Q: What does PET-OMAD-S (machine-learned potential) give for RbNa<sub>4</sub>I<sub>5</sub> [C2/m] (remark: without LO-TO splitting)?
A: The highest-frequency Γ mode without LO–TO splitting is 148 1/cm.

Q: What does r²SCAN give for BaSrMg<sub>2</sub>Bi<sub>4</sub> [I4mm] (remark: without LO-TO splitting)?
A: The highest-frequency Γ mode without LO–TO splitting is 257 1/cm.

Task: estimate the GGA-PBEsol result for RhPdAs [P-62m] (remark: without LO-TO splitting).
Answer: highest-frequency Γ mode without LO–TO splitting 266 1/cm

Task: estimate the PET-OMat-S (machine-learned potential) result for Au<sub>5</sub>Cu<sub>4</sub>Ga<sub>2</sub> [C2/m] (remark: without LO-TO splitting).
Answer: highest-frequency Γ mode without LO–TO splitting 174 1/cm